Simulation summary

Compound & Theory & Result \\
\hline
Si (111) (Fd-3m) covered by NaTlO$_{2}$ (10-11) (R-3m), lattice match 2 & r²SCAN+rVV10 with HSE06 band edges & barrier height for holes going from the film to the substrate -1.77 eV; barrier height for electrons going from the substrate to the film -1.06 eV \\
ScF$_{3}$ (110) (Pm-3m)/BaSnO$_{3}$ (100) (Pm-3m) stack, lattice match 3 & r²SCAN+rVV10 & work of separation 0.883 J/m^2; closest atomic contact across the interface 2.02 Å; dipole potential step across the interface 2.75 eV \\